Simulation summary

Within HSE06 on r2SCAN geometries, a Ga atom (bonded to 4 O; 3.99 Å from the defect) at interstitial H (charge -1; as a hydroxyl; nearest metals Zn at 2.4 Å, Ga at 2.5 Å, In at 2.5 Å, In at 2.8 Å and Ga at 3.2 Å) in low-density amorphous InGaZnO₄ (5.53 g/cm³) (remark: such values missed their lab check; a learned potential made the glass; metals trap two of the electrons, and in HSE06 such forms are almost never as stable as charge +1; includes a lasting rearrangement of the glass) is found to have a ⁷¹Ga NMR quadrupolar coupling parameter C_Q of -24.0 MHz.
A Ga atom (bonded to 5 O; 3.86 Å from the defect) at an O vacancy holding two H (charge 0; as two H on metals; the missing O was bonded to 1 In, 2 Ga and 1 Zn; nearest metals Zn at 1.9 Å, Ga at 2.0 Å, In at 2.2 Å, Ga at 3.0 Å and Ga at 3.2 Å) in a-In–Ga–Zn–O with cation ratio In:Ga:Zn = 1:2:1 was studied in r²SCAN (remark: such values missed their lab check; a learned potential made the glass; includes a lasting rearrangement of the glass), where its ⁷¹Ga NMR quadrupolar coupling parameter C_Q equals 13.3 MHz and its quadrupolar asymmetry equals 0.50.
Within HSE06 on r2SCAN geometries, a Ga atom (bonded to 4 O; 3.77 Å from the defect) at an O vacancy (charge +2; the missing O was bonded to 1 Ga and 3 Zn; nearest metals Zn at 2.0 Å, Zn at 2.3 Å, Zn at 2.5 Å, Ga at 3.2 Å and Ga at 3.2 Å) in amorphous gallium-zinc oxide (1:1 Ga:Zn) (remark: such values missed their lab check; a learned potential made the glass; includes a lasting rearrangement of the glass) is found to have a ⁷¹Ga NMR quadrupolar coupling parameter C_Q of -26.4 MHz.
Within LAK on r2SCAN geometries, a Ga atom (bonded to 4 O; 3.74 Å from the defect) at interstitial H (charge -1; as H on metal; nearest metals Ga at 1.6 Å, Zn at 2.1 Å, Ga at 2.6 Å, Zn at 2.7 Å and Ga at 3.1 Å) in a-In–Ga–Zn–O with cation ratio In:Ga:Zn = 1:1:2 (remark: such values missed their lab check; a learned potential made the glass; usually not the lowest form at this charge) is found to have a ⁷¹Ga NMR quadrupolar coupling parameter C_Q of 14.0 MHz.
Within LAK on r2SCAN geometries, a Ga atom (bonded to 4 O; 3.60 Å from the defect) at an O vacancy holding two H (charge 0; as two H on metals; the missing O was bonded to 2 In and 1 Ga; nearest metals In at 1.8 Å, Ga at 1.8 Å, In at 2.3 Å, Ga at 3.1 Å and Ga at 3.2 Å) in a-In–Ga–Zn–O with cation ratio In:Ga:Zn = 1:3:2 (remark: such values missed their lab check; a learned potential made the glass) is found to have a ⁷¹Ga NMR quadrupolar coupling parameter C_Q of -15.7 MHz.
Within r²SCAN, a Ga atom (bonded to 6 O; 2.88 Å from the defect) at interstitial H (charge -1; as a hydroxyl; nearest metals Ga at 2.4 Å, Ga at 2.7 Å, Ga at 2.8 Å, Ga at 2.9 Å and Ga at 3.1 Å) in amorphous Ga2O3 (remark: such values missed their lab check; a learned potential made the glass; metals trap two of the electrons, and in HSE06 such forms are almost never as stable as charge +1) is found to have a ⁷¹Ga NMR quadrupolar coupling parameter C_Q of 6.0 MHz and a quadrupolar asymmetry of 0.68.
Within HSE06 on r2SCAN geometries, a Ga atom (bonded to 5 O; 3.78 Å from the defect) at an O vacancy holding one H (charge +1; as H on metal; the missing O was bonded to 3 In and 1 Zn; nearest metals In at 2.1 Å, In at 2.3 Å, Zn at 2.3 Å, In at 2.4 Å and Zn at 3.2 Å) in a-In–Ga–Zn–O with cation ratio In:Ga:Zn = 4:2:3 (remark: such values missed their lab check; a learned potential made the glass; the sign means little, as η is near 1) is found to have a ⁷¹Ga NMR quadrupolar coupling parameter C_Q of -7.6 MHz.
A Ga atom (bonded to 4 O; 3.34 Å from the defect) at an O vacancy holding two H (charge 0; as two H on metals; the missing O was bonded to 3 In and 1 Ga; nearest metals Ga at 1.9 Å, In at 2.3 Å, In at 2.6 Å, In at 2.6 Å and Ga at 3.3 Å) in a-In–Ga–Zn–O with cation ratio In:Ga:Zn = 2:1:2 was studied in LAK on r2SCAN geometries (remark: such values missed their lab check; a learned potential made the glass; the sign means little, as η is near 1), where its ⁷¹Ga NMR quadrupolar coupling parameter C_Q equals -20.6 MHz.
A Ga atom (bonded to 4 O; 2.39 Å from the defect) at interstitial H (charge -1; as a hydroxyl; nearest metals Ga at 2.4 Å, Zn at 2.5 Å, Zn at 2.5 Å, Ga at 2.8 Å and In at 3.0 Å) in a-In–Ga–Zn–O with cation ratio In:Ga:Zn = 1:4:1 was studied in HSE06 on r2SCAN geometries (remark: such values missed their lab check; a learned potential made the glass; it may ionize in a larger cell; metals trap two of the electrons, and in HSE06 such forms are almost never as stable as charge +1), where its ⁷¹Ga NMR quadrupolar coupling parameter C_Q equals 12.5 MHz.
A Ga atom (bonded to 5 O at 1.83 to 2.04 Å) in amorphous indium-gallium oxide (1:5 In:Ga) (quenched sample no. 1, free of defects) was studied in r2SCAN with semicore states (remark: such values missed their lab check; a learned potential made the glass), where its ⁷¹Ga NMR quadrupolar coupling parameter C_Q equals -26.9 MHz.
Within HSE06 on r2SCAN geometries, a Ga atom (bonded to 4 O; 2.39 Å from the defect) at an O vacancy (charge +2; the missing O was bonded to 3 Ga and 1 Zn; nearest metals Ga at 1.9 Å, Zn at 2.4 Å, Ga at 2.4 Å, Ga at 2.5 Å and Ga at 3.2 Å) in amorphous gallium-zinc oxide (5:1 Ga:Zn) (remark: such values missed their lab check; a learned potential made the glass) is found to have a ⁷¹Ga NMR quadrupolar coupling parameter C_Q of -13.8 MHz.
A Ga atom (bonded to 4 O; 3.03 Å from the defect) at interstitial H (charge +1; as a hydroxyl; nearest metals In at 2.6 Å, Ga at 2.6 Å, In at 2.7 Å, Ga at 2.7 Å and Ga at 3.0 Å) in a-In–Ga–Zn–O with cation ratio In:Ga:Zn = 2:2:1 was studied in HSE06 on r2SCAN geometries (remark: such values missed their lab check; a learned potential made the glass), where its ⁷¹Ga NMR quadrupolar coupling parameter C_Q equals -9.9 MHz.